Calculated properties

| compound | symmetry | system | method | remark | result |
|---|---|---|---|---|---|
| fluorinated α-Al2O3(0001) with 10.2 F/nm² | - | reaction Al(OH)* + 2 F* → Al vacancy + AlF2(OH)(g) at a top Al atom (originally bonded to 3 F and 3 O), in a rebuilt form of the surface, 1.37 nm² cell | ωB97M-V//r²SCAN+rVV10 | not checked against measurements; the surface has many rebuilt forms, and lower ones may exist | energy change on desorption of the etch product 5.30 eV |
| a-SiO2 surface with OH coverage of 4.1 nm⁻² | - | etch step (*O)2SiF2 + HCl(g) + NH3(g) → (*O)SiClF2 + *OH + NH3(g) (HCl breaking the Si-O back bond, with NH3 as the proton's relay; once the site has reacted with 1 HF), at the Si that starts bonded to F at 1.57, F at 1.58, O at 1.60 and O at 1.61 Å, whose 1.61 Å bond breaks, 1.45 nm² cell | RPBE//r²SCAN+rVV10 | not checked against measurements; a proton is already shared or passed in the adsorbed state; one patch of a glass that a learned potential made; one site of one small amorphous model; the surface is metastable, as it has a lower form | coadsorption energy E_coads of both reactant molecules (negative = bound) -1.11 eV |
| initially bare 4H-SiC(11-20) after adsorption of 11.2 F per nm² | - | reaction F(g) → F(surface), 1.07 nm² cell | RPBE//r²SCAN+rVV10 | r2SCAN+rVV10 missed its lab check on metals; a rebuilt layer, which a real surface needn't reach | ΔEr averaged over coverage from 0 to this value -5.06 eV |
| Si(111) covered by 1 ML H (one per top Si atom) | - | etch step (*Si)SiHF2 + H(g) → *Si• + SiH2F2(g) (H• breaking the last Si-Si back bond), 1.15 nm² cell | HSE06-D3(BJ)//r²SCAN+rVV10 with a CCSD(T) cluster correction | this method missed its lab check on barriers; no saddle was found; semilocal DFT tends to lower or remove radicals' barriers | overall barrier height with desorption, max(Ej − Ei) for state j after state i 0.22 eV |
| cubic IrAl | Pm-3m | Nb diffusing by the vacancy mechanism, on Ir's site, paired with a vacancy of Ir | r2SCAN meta-GGA | - | Bader charge of Nb in the lowest-energy configuration -0.01 e; local magnetic moment on Nb in the most stable configuration 1.45 Bohr magnetons; defect-induced volume change upon relaxation, lowest-energy state 0.6 Å³; shortest Nb-Al distance in the lowest-energy state 2.65 angstrom; shortest Nb-Ir distance in the lowest-energy state 2.98 angstrom |
| Y-doped layered hexagonal Al0.67Sc0.33N (16.7% of cation sites, layers held flat) | - | clamped to the wurtzite phase's (0001) plane at +1% biaxial strain, one quasi-random Al24Sc16Y8N48 cell | r²SCAN+rVV10 | - | effective coordination number of nitrogen 3.8; average first-shell bond length of N 2.001 angstrom |
| orthorhombic HfSi2 | Cmcm | free-standing 1.7 nm thick (010) film, 11 atomic layers, both faces Si-terminated and cut 2.10 Å above the next Hf layer, 300 K, current along [100] | PBEsol + non-self-consistent spin-orbit coupling on rescaled r²SCAN geometries | not checked against measurements | ballistic conductance divided by width (Gb/W) 11.3 G₀/nm; specific ballistic conductance Gb/A 0.517 ×10¹⁵ S/m²; conductance per unit cross section relative to bulk in the ballistic limit 1.40; (σ/τ)/(σ/τ)_bulk at equal constant τ 1.18 |
| a-InGaZnO (In:Ga:Zn = 2:1:3) | - | mean spectrum of 8 random O atoms, defect-free, quenched sample 5, 1 eV broadening, energy scale calibrated to ZnO's measured peak | r²SCAN with half a core hole | such values missed their lab check; a learned potential made the glass | onset energy of the oxygen K-edge NEXAFS spectrum at the 0.25 Mb level 532.07 eV; O K-edge absorption centroid position in the 528–548 eV window 538.85 eV; energy position of peak 1 of 2 in the O K-edge X-ray absorption near-edge structure 534.8 eV; energy of the 2nd of 2 maxima in the oxygen K-edge X-ray absorption spectrum 537.9 eV |
| fluorite CaF2 | - | Na-vacancy pair (Na_Ca–Va_Ca), in the lowest form on its migration path | GGA-PBEsol | the pair may not be bound; not checked against measurements | relaxation volume in charge state -3 with the Fermi level at the valence band maximum 25.1 Å³; trace of the relaxation volume tensor for q = -3, EF at the CBM -7.3 Å³ |
| W substituting for Si at the coincidence interface of C54 TiSi2(001) with bcc Ta(110) | - | one solute atom per 1.18 nm², matched at 6:15 surface cells, rotated by 10.7°, Ta strained by 1.6% and 0.2%, with a the shortest axis and c the longest | r2SCAN meta-GGA | not checked against measurements; an idealized interface, with no sites tried inside the Ta; the conductor would break within itself first | substitutional-solute segregation energy to the TiSi2 fracture surface from bulk TiSi2 (negative for favorable segregation) -1.95 eV |
| BH3 on B-precovered Ir(111) (21.3 B/nm²) | - | 1.03 nm² cell | RPBE//rev-vdW-DF2 | the same calculation in rev-vdW-DF2 missed its lab check on clean surfaces; the surface itself rearranges; the layer rearranges into a higher form than its reference, and a lower one may exist; the search may have missed a lower arrangement of the layer | ΔΔE_ads vs. clean surface (positive = weaker binding) 0.28 eV |
| solid Ti(C12H28N2Si2)2 (C12H28N2Si2 has SMILES C[Si](C)(C)[N-]C1CCCCC1[N-][Si](C)(C)C) | - | molecular crystal, space group P31, 3 formula units per primitive cell, hypothetical packing copied from the Zr analogue | r²SCAN+rVV10//rev-vdW-DF2 | the same calculation in rev-vdW-DF2 missed its lab check on differences between like compounds | sublimation energy at 0 K without ZPE 143.4 kJ/mol; enthalpy of sublimation at 298 K, estimated as the static sublimation energy minus 2RT 138.4 kJ/mol |